{"formula": "Fe3PtNi8", "sg": "P2/m", "case": "neutral Pt-on-Ni antisite (site 5 of 5), 24-atom cell", "xc": "PBEsol", "average outward displacement of the defect's nearest neighbors [Å]": 0.044, "largest displacement magnitude among host-lattice atoms [Å]": 0.059}
{"formula": "BaZn2GeSi", "sg": "I4mm", "case": "neutral Zn-on-Si antisite, 25-atom cell", "xc": "r²SCAN", "average outward displacement of the defect's nearest neighbors [Å]": 0.017, "largest displacement magnitude among host-lattice atoms [Å]": 0.055}